Simulation summary

| compound | system | theory | remark | result |
|---|---|---|---|---|
| hexagonal 2H-MoTe2 (P63/mmc) with Te sites 2.08% occupied by I (5.4×10²⁰ dopants/cm³) | layered bulk, neutral dopants in a periodic supercell, undoped r2SCAN+rVV10 lattice parameters, without SOC | TASK on r2SCAN+rVV10 geometries | not checked against measurements | E_F − E_C (rigid-band approximation, undoped host at the same electron concentration) 0.073 eV; rigid-band DOS at E_F of the host at the same n-type carrier concentration 1.2e+22 per eV per cm³ |
| cubic SrTiO3 (Pm-3m) with H on 4.17% of the O sites (2.1×10²¹ cm⁻³) | periodic array of neutral dopants, at the undoped r2SCAN lattice, no spin-orbit coupling | TASK on r2SCAN geometries | not checked against measurements | E_F − E_C (rigid-band approximation, undoped host at the same electron concentration) 0.203 eV; rigid-band DOS at E_F of the host at the same n-type carrier concentration 1.7e+22 per eV per cm³ |
| InGaZnO4 (R3m) with Nb on 4% of the Ga sites (4.9×10²⁰ cm⁻³) | crystal with Ga and Zn in separate layers, periodic array of neutral dopants, at the undoped r2SCAN lattice, site symmetry m, no spin-orbit coupling | r²SCAN | not checked against measurements | Fermi level relative to the conduction band minimum of the undoped host at the same electron concentration with a jellium background 1.140 eV |
| 3C-SiC (F-43m) with S on 1.56% of the Si sites (7.6×10²⁰ cm⁻³) | periodic array of neutral dopants, at the undoped r2SCAN lattice, site symmetry -43m, no spin-orbit coupling | HSE06 on r2SCAN geometries | not checked against measurements; another form is close in energy, and other methods may prefer it | E_F − E_C (rigid-band approximation, undoped host at the same electron concentration) 0.658 eV; rigid-band DOS at E_F of the host at the same n-type carrier concentration 3.9e+21 per eV per cm³ |